formula & symmetry & theory & remark & density of electronic states g(E) within roughly 0.2 eV on either side of the Fermi level [states/eV per atom] \\
\hline
hexagonal ordered MnSe0.5Te0.5 & P-6m2 & DFT (PBE) & doubtful & 0.189 \\
monoclinic SnCSi & Cm & DFT (PBE) & - & 0.201 \\